When La6Ge2AsTe3 [C2/m, no. 12] is calculated with r²SCAN+rVV10, the stiffness coefficient c46 is -8.8 GPa. When La3PtIn [C2/m, no. 12] is calculated with DFT (r2SCAN), the stiffness coefficient c11 is 58.2 GPa, the stiffness coefficient c12 is 13.0 GPa, the stiffness coefficient c13 is 24.5 GPa, the stiffness coefficient c22 is 82.0 GPa, the stiffness coefficient c23 is 33.0 GPa and the stiffness coefficient c33 is 61.1 GPa.